DFT results

We ran HSE06 + spin-orbit coupling on the GaAsSb (Sb content 62.5%)/InAlAs (In content 25%) interface on In0.65Ga0.35As(001) and found that its conduction band step from GaAs0.375Sb0.625 to In0.25Al0.75As is 0.306 eV, its valence band step from In0.25Al0.75As to GaAs0.375Sb0.625 is 0.750 eV, its calculated E_g(GaAs0.375Sb0.625) is 0.618 eV and its calculated E_g(In0.25Al0.75As) is 1.67 eV.
When the SiGe (Ge content 75%)/Si interface on Si(110) is calculated with HSE06 + spin-orbit coupling, the conduction band step from Si0.25Ge0.75 to Si is -0.117 eV, the valence band step from Si to Si0.25Ge0.75 is 0.812 eV, the calculated E_g(Si0.25Ge0.75) is 0.428 eV and the calculated E_g(Si) is 1.12 eV.
We ran a dielectric-dependent hybrid + spin-orbit coupling on the NaSbO3/Na0.5Ag0.5NbO3 interface on SrTiO3(001) (remark: this method failed a lab check: barrier for electrons) and found that its conduction band step from NaSbO3 to Na0.5Ag0.5NbO3 is 0.614 eV.
We ran HSE06 + spin-orbit coupling on GaAs0.9375P0.0625/Al0.125Ga0.875As on GaAs(001) and found that its conduction band step from GaAs0.9375P0.0625 to Al0.125Ga0.875As is 0.0361 eV, its valence band step from Al0.125Ga0.875As to GaAs0.9375P0.0625 is 0.0486 eV, its calculated E_g(GaAs0.9375P0.0625) is 1.35 eV and its calculated E_g(Al0.125Ga0.875As) is 1.44 eV.
We ran a dielectric-dependent hybrid + spin-orbit coupling on the β-(In0.125Ga0.875)2O3/β-AlIn0.5Ga0.5O3 interface on β-Ga2O3(010) and found that its conduction band step from β-(In0.125Ga0.875)2O3 to β-AlIn0.5Ga0.5O3 is 0.261 eV, its calculated E_g(β-(In0.125Ga0.875)2O3) is 4.85 eV and its calculated E_g(β-AlIn0.5Ga0.5O3) is 5.14 eV.
When the InGaAs (In content 50%)/AlGaAs (Al content 50%) interface on Al0.5Ga0.5As(001) is calculated with HSE06 + spin-orbit coupling, the conduction band step from In0.5Ga0.5As to Al0.5Ga0.5As is 0.720 eV, the valence band step from Al0.5Ga0.5As to In0.5Ga0.5As is 0.466 eV, the calculated E_g(In0.5Ga0.5As) is 0.769 eV and the calculated E_g(Al0.5Ga0.5As) is 1.96 eV.
We ran HSE06 + spin-orbit coupling on the SiGe (Ge content 96.875%)/SiGe (Ge content 37.5%) interface on Si0.375Ge0.625(001) and found that its conduction band step from Si0.03125Ge0.96875 to Si0.625Ge0.375 is -0.389 eV, its valence band step from Si0.625Ge0.375 to Si0.03125Ge0.96875 is 0.510 eV, its calculated E_g(Si0.03125Ge0.96875) is 0.729 eV and its calculated E_g(Si0.625Ge0.375) is 0.849 eV.
We ran HSE06 + spin-orbit coupling on the InGaAs (In content 56.25%)/GaAsSb (Sb content 93.75%) interface on InP(001) and found that its conduction band step from In0.5625Ga0.4375As to GaAs0.0625Sb0.9375 is 0.863 eV, its valence band step from GaAs0.0625Sb0.9375 to In0.5625Ga0.4375As is -0.776 eV, its calculated E_g(In0.5625Ga0.4375As) is 0.601 eV and its calculated E_g(GaAs0.0625Sb0.9375) is 0.688 eV.
We ran HSE06 + spin-orbit coupling on the Si/SiGe (Ge content 62.5%) interface on Si0.75Ge0.25(001) and found that its conduction band step from Si to Si0.375Ge0.625 is 0.384 eV, its valence band step from Si0.375Ge0.625 to Si is -0.531 eV, its calculated E_g(Si) is 0.961 eV and its calculated E_g(Si0.375Ge0.625) is 0.814 eV.
When the InGaSb (In content 37.5%)/In0.3125Al0.4375Ga0.25Sb interface on In0.125Al0.875Sb(001) is calculated with HSE06 + spin-orbit coupling, the conduction band step from In0.375Ga0.625Sb to In0.3125Al0.4375Ga0.25Sb is 0.461 eV, the valence band step from In0.3125Al0.4375Ga0.25Sb to In0.375Ga0.625Sb is 0.207 eV, the calculated E_g(In0.375Ga0.625Sb) is 0.283 eV and the calculated E_g(In0.3125Al0.4375Ga0.25Sb) is 0.951 eV.
When In0.4375Ga0.5625As/AlAs0.625Sb0.375 on In0.875Al0.125As(001) is calculated with HSE06 + spin-orbit coupling, the conduction band step from In0.4375Ga0.5625As to AlAs0.625Sb0.375 is 0.863 eV, the valence band step from AlAs0.625Sb0.375 to In0.4375Ga0.5625As is 0.168 eV, the calculated E_g(In0.4375Ga0.5625As) is 0.304 eV and the calculated E_g(AlAs0.625Sb0.375) is 1.34 eV.
When the PbTiO3/SrSnO3 interface on AgNbO3(001) is calculated with a dielectric-dependent hybrid + spin-orbit coupling (remark: this method failed a lab check: barrier for electrons), the conduction band step from PbTiO3 to SrSnO3 is 0.370 eV.
We ran HSE06 + spin-orbit coupling on the ZnCdSe (Zn content 25%)/ZnSeTe (Te content 75%) interface on Zn0.25Cd0.75Se(001) and found that its conduction band step from Zn0.25Cd0.75Se to ZnSe0.25Te0.75 is 1.00 eV, its valence band step from ZnSe0.25Te0.75 to Zn0.25Cd0.75Se is -0.694 eV, its calculated E_g(Zn0.25Cd0.75Se) is 1.54 eV and its calculated E_g(ZnSe0.25Te0.75) is 1.84 eV.
We ran HSE06 + spin-orbit coupling on the ZnCdSe (Zn content 37.5%)/MgSSe (Se content 50%) interface on InP(001) and found that its conduction band step from Zn0.375Cd0.625Se to MgS0.5Se0.5 is 1.14 eV, its valence band step from MgS0.5Se0.5 to Zn0.375Cd0.625Se is 1.03 eV, its calculated E_g(Zn0.375Cd0.625Se) is 1.62 eV and its calculated E_g(MgS0.5Se0.5) is 3.79 eV.
We ran a dielectric-dependent hybrid + spin-orbit coupling on the SrGeO3/PbTiO3 interface on CaTiO3(001) (remark: this method failed a lab check: barrier for electrons) and found that its conduction band step from SrGeO3 to PbTiO3 is 1.12 eV.
We ran HSE06 + spin-orbit coupling on the CdTe/HgCdTe (Hg content 62.5%) interface on CdTe(110) and found that its conduction band step from CdTe to Hg0.625Cd0.375Te is -0.747 eV, its valence band step from Hg0.625Cd0.375Te to CdTe is -0.309 eV, its calculated E_g(CdTe) is 1.27 eV and its calculated E_g(Hg0.625Cd0.375Te) is 0.210 eV.
We ran HSE06 + spin-orbit coupling on the SiGe (Ge content 37.5%)/SiGe (Ge content 18.75%) interface on Si0.75Ge0.25(001) and found that its conduction band step from Si0.625Ge0.375 to Si0.8125Ge0.1875 is -0.139 eV, its valence band step from Si0.8125Ge0.1875 to Si0.625Ge0.375 is 0.170 eV, its calculated E_g(Si0.625Ge0.375) is 0.976 eV and its calculated E_g(Si0.8125Ge0.1875) is 1.01 eV.
We ran HSE06 + spin-orbit coupling on InAs0.75P0.25/In0.75Al0.25P on InP(001) and found that its conduction band step from InAs0.75P0.25 to In0.75Al0.25P is 0.682 eV, its valence band step from In0.75Al0.25P to InAs0.75P0.25 is 0.506 eV, its calculated E_g(InAs0.75P0.25) is 0.570 eV and its calculated E_g(In0.75Al0.25P) is 1.76 eV.
When the InAlAs (In content 50%)/InGaSb (In content 31.25%) interface on In0.875Al0.125As(110) is calculated with HSE06 + spin-orbit coupling, the conduction band step from In0.5Al0.5As to In0.3125Ga0.6875Sb is 0.387 eV and the calculated E_g(In0.5Al0.5As) is 0.990 eV.
When the InAs/Al0.625Ga0.375As0.4375Sb0.5625 interface on InP(001) is calculated with HSE06 + spin-orbit coupling, the conduction band step from InAs to Al0.625Ga0.375As0.4375Sb0.5625 is 1.25 eV, the valence band step from Al0.625Ga0.375As0.4375Sb0.5625 to InAs is -0.0768 eV, the calculated E_g(InAs) is 0.319 eV and the calculated E_g(Al0.625Ga0.375As0.4375Sb0.5625) is 1.49 eV.
We ran a dielectric-dependent hybrid + spin-orbit coupling on β-In0.25Ga1.75O3/β-Al1.25Ga0.75O3 on β-Al0.25Ga1.75O3(001) and found that its conduction band step from β-In0.25Ga1.75O3 to β-Al1.25Ga0.75O3 is 1.29 eV, its calculated E_g(β-In0.25Ga1.75O3) is 4.90 eV and its calculated E_g(β-Al1.25Ga0.75O3) is 6.41 eV.
When the SiGe (Ge content 46.875%)/SiGe (Ge content 31.25%) interface on Si0.75Ge0.25(001) is calculated with HSE06 + spin-orbit coupling, the conduction band step from Si0.53125Ge0.46875 to Si0.6875Ge0.3125 is -0.0699 eV, the valence band step from Si0.6875Ge0.3125 to Si0.53125Ge0.46875 is 0.159 eV, the calculated E_g(Si0.53125Ge0.46875) is 0.920 eV and the calculated E_g(Si0.6875Ge0.3125) is 1.01 eV.
When the AlGaN (Al content 12.5%)/AlN interface on GaN(0001) is calculated with HSE06 + spin-orbit coupling, the conduction band step from Al0.125Ga0.875N to AlN is 1.21 eV, the calculated E_g(Al0.125Ga0.875N) is 3.47 eV and the calculated E_g(AlN) is 5.08 eV.
When the ZnCdSe (Zn content 62.5%)/Zn0.125Mg0.875S0.375Se0.625 interface on Zn0.625Cd0.375Se(001) is calculated with HSE06 + spin-orbit coupling, the conduction band step from Zn0.625Cd0.375Se to Zn0.125Mg0.875S0.375Se0.625 is 0.716 eV, the valence band step from Zn0.125Mg0.875S0.375Se0.625 to Zn0.625Cd0.375Se is 0.906 eV, the calculated E_g(Zn0.625Cd0.375Se) is 1.85 eV and the calculated E_g(Zn0.125Mg0.875S0.375Se0.625) is 3.47 eV.
We ran HSE06 + spin-orbit coupling on the InGaAs (In content 43.75%)/Al0.6875Ga0.3125As0.75Sb0.25 interface on In0.25Al0.75As(001) and found that its conduction band step from In0.4375Ga0.5625As to Al0.6875Ga0.3125As0.75Sb0.25 is 0.792 eV, its valence band step from Al0.6875Ga0.3125As0.75Sb0.25 to In0.4375Ga0.5625As is 0.107 eV, its calculated E_g(In0.4375Ga0.5625As) is 0.743 eV and its calculated E_g(Al0.6875Ga0.3125As0.75Sb0.25) is 1.64 eV.
We ran HSE06 + spin-orbit coupling on GaAs0.5P0.5/Ge on Ge(110) (remark: this method failed a lab check: barrier for electrons) and found that its conduction band step from GaAs0.5P0.5 to Ge is -0.182 eV.
When the InGaAs (In content 62.5%)/Al0.6875Ga0.3125As0.6875Sb0.3125 interface on In0.375Al0.625As(001) is calculated with HSE06 + spin-orbit coupling, the conduction band step from In0.625Ga0.375As to Al0.6875Ga0.3125As0.6875Sb0.3125 is 0.939 eV, the valence band step from Al0.6875Ga0.3125As0.6875Sb0.3125 to In0.625Ga0.375As is 0.102 eV, the calculated E_g(In0.625Ga0.375As) is 0.557 eV and the calculated E_g(Al0.6875Ga0.3125As0.6875Sb0.3125) is 1.60 eV.
We ran HSE06 + spin-orbit coupling on the HgMgS (Hg content 18.75%)/MgSe interface on Zn0.625Cd0.375Se(001) and found that its conduction band step from Hg0.1875Mg0.8125S to MgSe is 0.671 eV, its valence band step from MgSe to Hg0.1875Mg0.8125S is -0.232 eV, its calculated E_g(Hg0.1875Mg0.8125S) is 3.10 eV and its calculated E_g(MgSe) is 3.54 eV.
When the Sr0.5Ca0.5SnO3/AgTaO3 interface on SrTiO3(001) is calculated with a dielectric-dependent hybrid + spin-orbit coupling (remark: this method failed a lab check: barrier for electrons), the conduction band step from Sr0.5Ca0.5SnO3 to AgTaO3 is -0.420 eV.
When the CdTe/MgSeTe (Te content 87.5%) interface on CdTe(110) is calculated with HSE06 + spin-orbit coupling, the conduction band step from CdTe to MgSe0.125Te0.875 is 0.731 eV, the valence band step from MgSe0.125Te0.875 to CdTe is 0.660 eV, the calculated E_g(CdTe) is 1.27 eV and the calculated E_g(MgSe0.125Te0.875) is 2.66 eV.
When the InAs/In0.3125Al0.6875As0.875Sb0.125 interface on InAs0.25P0.75(001) is calculated with HSE06 + spin-orbit coupling, the conduction band step from InAs to In0.3125Al0.6875As0.875Sb0.125 is 0.915 eV, the valence band step from In0.3125Al0.6875As0.875Sb0.125 to InAs is 0.216 eV, the calculated E_g(InAs) is 0.318 eV and the calculated E_g(In0.3125Al0.6875As0.875Sb0.125) is 1.45 eV.
We ran HSE06 + spin-orbit coupling on the AlGaN (Al content 18.75%)/In0.1875Al0.125Ga0.6875N interface on Al0.1875Ga0.8125N(10−10) and found that its conduction band step from Al0.1875Ga0.8125N to In0.1875Al0.125Ga0.6875N is -0.545 eV, its calculated E_g(Al0.1875Ga0.8125N) is 3.62 eV and its calculated E_g(In0.1875Al0.125Ga0.6875N) is 2.83 eV.